Simulation summary

r²SCAN+D3(BJ) predicts that AlGa₅Te₆ (Cm) has a mean distance from Ga to its 4 nearest neighbours of 2.609 Å and a mean distance from Al to its 4 nearest neighbours of 2.621 Å.
hybrid DFT (HSE06) gives InAl3Ga3P4Sb3 (Cm) a mean distance from Ga to its 4 nearest neighbours of 2.506 Å and a mean distance from Al to its 4 nearest neighbours of 2.499 Å.
DFT (r2SCAN) predicts that ordered In₀.₂₅Ga₀.₅Al₀.₂₅P (Pm) has a mean distance from Ga to its 4 nearest neighbours of 2.390 Å.
HSE06+D3 gives ScGaS3 (P21/m) a mean distance from Ga to its 4 nearest neighbours of 2.284 Å.
r²SCAN+D3(BJ) gives m-gallium monotelluride a mean distance from Ga to its 4 nearest neighbours of 2.606 Å.
DFT (r2SCAN) gives ordered Al₁.₅Ga₀.₅O₃ (Cm) a mean distance from Ga to its 4 nearest neighbours of 1.956 Å and a mean distance from Al to its 4 nearest neighbours of 1.811 Å.
DFT (r2SCAN) gives ordered BaAl₀.₅Ga₁.₅O₄ (P1) a mean distance from Ga to its 4 nearest neighbours of 1.837 Å.
DFT (r2SCAN) gives ordered Ca₃Al₁.₅Ga₀.₅As₄ (P1) a mean distance from Ga to its 4 nearest neighbours of 2.485 Å.